DFT (LDA) predicts that SnGeS2 in Cm, monoclinic (+0.75% biaxial strain parallel to (001)) has a unit-cell parameter a of 6.814 Å, a cell length b of 3.901 Å, a lattice parameter c of 6.724 Å, a ρ_calc of 5.034 g/cm3, a nearest-neighbor distance averaged over all atoms of 2.614 Å and a maximum first-shell bond length around sulfur of 2.925 Å.
DFT (PBEsol) gives γ-TiCu (-0.75% biaxial strain parallel to (110)) a unit-cell parameter a of 3.074 Å, a lattice parameter c of 5.799 Å, a ρ_calc of 6.754 g/cm3, a nearest-neighbor distance averaged over all atoms of 2.547 Å, a shortest Ti–neighbor distance in the first coordination shell of 2.585 Å and a maximum first-shell bond length around titanium of 3.102 Å. As measured, unstrained TiCu (amorphous) has a density of 6.25 g/cm³. As measured, unstrained TiCu (γ, B11, P4/nmm) has a = 3.12, c = 5.9 Å.
rev-vdW-DF2 gives WMoSTe3 in Imm2, orthorhombic a unit-cell parameter a of 3.452 Å, a cell length b of 27.70 Å, a lattice parameter c of 5.975 Å, a ρ_calc of 8.076 g/cm3, a nearest-neighbor distance averaged over all atoms of 2.630 Å and a shortest W–neighbor distance in the first coordination shell of 2.726 Å.
DFT (r2SCAN) gives Au2AgSn in Amm2, orthorhombic a unit-cell parameter a of 4.683 Å, a ρ_calc of 13.49 g/cm3 and a nearest-neighbor distance averaged over all atoms of 2.879 Å.
PBE+D3(BJ) predicts that As2OTe2 in P4/nmm, tetragonal (at p = 4 GPa) has a unit-cell parameter a of 3.823 Å, a lattice parameter c of 14.13 Å, a ρ_calc of 6.771 g/cm3, a nearest-neighbor distance averaged over all atoms of 2.462 Å, a shortest O–neighbor distance in the first coordination shell of 2.196 Å and a maximum first-shell bond length around oxygen of 2.196 Å.
DFT (PBEsol) gives InGaAlSb3 in Imm2 a unit-cell parameter a of 4.430 Å, a cell length b of 4.437 Å, a lattice parameter c of 18.78 Å, a ρ_calc of 5.190 g/cm3, a nearest-neighbor distance averaged over all atoms of 2.692 Å and a shortest Al–neighbor distance in the first coordination shell of 2.675 Å.
DFT (PBEsol) predicts that GeSnSSe in R3m (at 2 GPa) has a unit-cell parameter a of 3.945 Å, a lattice parameter c of 19.58 Å, a ρ_calc of 5.709 g/cm3, a nearest-neighbor distance averaged over all atoms of 2.729 Å, a shortest Sn–neighbor distance in the first coordination shell of 2.756 Å and a maximum first-shell bond length around tin of 2.996 Å.
DFT (LDA) predicts that SnGe2SiO8 in C2/m, monoclinic (+1.5% biaxial strain parallel to (001)) has a unit-cell parameter a of 8.829 Å, a cell length b of 5.911 Å, a lattice parameter c of 4.368 Å, a ρ_calc of 6.121 g/cm3, a nearest-neighbor distance averaged over all atoms of 1.839 Å and a shortest Sn–neighbor distance in the first coordination shell of 2.010 Å.